Simulation summary

When tetragonal KScNb$_{2}$O$_{6}$ [P4/mmm, No. 123] is calculated with r²SCAN, the formation energy is -2.69 eV/atom.
When trigonal ZrWC [P3m1, No. 156] is calculated with GGA-PBE, the formation energy is -0.38 eV/atom.
When Sn2Si6C5Ge3 [P3m1] is calculated with vdW-DF-cx (remark: doubtful: it includes the strain energy of another functional's geometry), the formation energy is 0.30 eV/atom.
When hexagonal YCo$_{2}$NiSn$_{2}$ [P-62m, No. 189] is calculated with GGA-PBE, the formation energy is -0.30 eV/atom.
When rhombohedral Rb$_{2}$LiLuCl$_{6}$ [R-3m, No. 166] is calculated with r²SCAN+rVV10 (remark: doubtful: it includes the strain energy of another functional's geometry), the formation energy is -2.45 eV/atom.
When Hg3Mg3SeTe5 [P3m1] is calculated with PET-OMat-S (machine-learned potential), the formation energy is -0.54 eV/atom.
When tetragonal PbZn$_{4}$S$_{5}$ [I-4m2, No. 119] is calculated with r²SCAN (remark: doubtful: it includes the strain energy of another functional's geometry), the formation energy is -0.82 eV/atom.
We ran PET-OMat-S (machine-learned potential) on orthorhombic CdZr$_{2}$NiIn [Cmmm, No. 65] and found that its formation energy is -0.31 eV/atom.
When D88 pentatitanium trisilicide is calculated with MACE-MPA-0 (machine-learned potential), the formation energy is -0.78 eV/atom. As measured, it has a formation enthalpy of -138 kcal/mol, or -0.748 eV/atom (298 K).
When a 2D form of ordered InSe$_{0.5}$S$_{0.5}$ is calculated with r²SCAN, the formation energy is -0.67 eV/atom.
We ran PET-OMat-S (machine-learned potential) on tetragonal ordered HgSe$_{0.8}$Te$_{0.2}$ [I-4m2, No. 119] and found that its formation energy is -0.18 eV/atom.
When trigonal GaIn$_{2}$N$_{3}$ [P3m1, No. 156] is calculated with WC (remark: doubtful: it includes the strain energy of another functional's geometry), the formation energy is -0.27 eV/atom.
When monoclinic GaAl$_{2}$N$_{3}$ [Cm, No. 8] (Cm order with 44% unlike pairs) is calculated with PET-OMat-S (machine-learned potential), the formation energy is -1.15 eV/atom.
We ran GGA-PBEsol on trigonal Cd$_{3}$Hg$_{3}$Se$_{2}$Te$_{4}$ [P3m1, No. 156] and found that its formation energy is -0.30 eV/atom.
We ran LDA on monoclinic LuGa$_{2}$AlO$_{6}$ [Cm, No. 8] (remark: doubtful: it includes the strain energy of another functional's geometry) and found that its formation energy is -2.79 eV/atom.
When Fe3CoB4 [Pm] is calculated with GGA-PBE (remark: doubtful: it includes the strain energy of another functional's geometry), the formation energy is -0.34 eV/atom.
We ran GGA-PBE on PtZnSn2 [P-3m1] and found that its formation energy is -0.27 eV/atom.
We ran r²SCAN+rVV10 on hexagonal PbZnSe$_{2}$ [P-6m2, No. 187] (remark: doubtful: it includes the strain energy of another functional's geometry) and found that its formation energy is -0.48 eV/atom.
When rhombohedral Ti$_{2}$Si$_{4}$C$_{5}$ [R-3m, No. 166] is calculated with PET-OMat-S (machine-learned potential) (remark: doubtful: it includes the strain energy of another functional's geometry), the formation energy is -0.24 eV/atom.
When hexagonal ordered TaSe$_{0.5}$S$_{0.5}$ [P-6m2, No. 187] is calculated with PBEsol+SOC (remark: doubtful: it includes the strain energy of another functional's geometry), the formation energy is -0.62 eV/atom.
We ran RPBE on TiTa2NbCo8 [R3m] (remark: doubtful: it includes the strain energy of another functional's geometry) and found that its formation energy is -0.15 eV/atom.
When tetragonal Ba$_{2}$RuTaO$_{6}$ [P4/mmm, No. 123] is calculated with PW91 (remark: doubtful: it includes the strain energy of another functional's geometry), the formation energy is -2.57 eV/atom.
When TiHfSe2Te2 [Pm] is calculated with WC (remark: doubtful: it includes the strain energy of another functional's geometry), the formation energy is -0.99 eV/atom.
We ran LDA on rhombohedral Ga$_{5}$P$_{2}$As$_{2}$Sb [R3m, No. 160] and found that its formation energy is -0.29 eV/atom.